Calculated properties

crystal & system & method & result \\
\hline
α-cristobalite SiO2(101) surface with a single-silanol density of 4.9 nm⁻² & reaction O-H* + Zr(NMe2)4 → O-Zr(NMe2)3* + HNMe2 (first ligand exchange), in-plane supercell area 1.63 nm² & r²SCAN+rVV10 & interatomic distance of the newly created Zr-O bond in the reaction product 1.98 Å \\
hydroxylated monoclinic HfO2(001), with 7.6 bridging OH per nm² & reaction O-H* + ZrCl4 → O-ZrCl3* + HCl (first ligand exchange), A_cell = 1.06 nm² & r²SCAN+rVV10 & Zr–O interatomic distance for the new bond in the product structure 1.98 Å \\